Compound	Symmetry	Case	Functional	Remark	Specific surface energy [J m-2]
WGeSi(110) surface	P4/mmm	thickness t = 6.9 Å	GGA-PBE	doubtful: it includes the strain energy of another functional's geometry	1.9
AlBN$_{2}$(010) surface	Cm	thickness t = 6.8 Å	SevenNet-l3i5 (machine-learned potential)	-	1.5